When a (010)-oriented surface of Ba2AlAs (Amm2) (7.6 Å film) is calculated with DFT (PBE), the WF is 2.90 eV.